DFT results

We ran r²SCAN on r²SCAN+rVV10 geometries on a surface Ru atom (bonded to 9 Ru, and to C of the adsorbate; 1.1 Å below the adsorbate-free surface's top heavy atom) beside reacted Cr(CO)6 (split into C5CrO5 (on Ru) and CO (on Ru)) on (2×2)-O/Ru(0001) (0.25 ML, hcp hollow) (areal coverage of 0.99 per square nanometer) (remark: other products may be lower) and found that its Bader charge on Ru in the ground state is 0.10 e and its q_Bader(Ru) with the core hole (hole charge included) is -0.21 e.
We ran r²SCAN on r²SCAN+rVV10 geometries on a surface Ru atom (bonded to H, 6 Al and 4 Ru, and to Si of the adsorbate; 0.1 Å above the adsorbate-free surface's top heavy atom) beside reacted SiH2 (split into SiH (on Ru) and H (on Ru)) on clean (110)-oriented RuAl surface (areal coverage of 1.00 per square nanometer) (remark: other products may be lower) and found that its Bader charge on Ru in the ground state is -1.81 e and its q_Bader(Ru) with the core hole (hole charge included) is -1.68 e.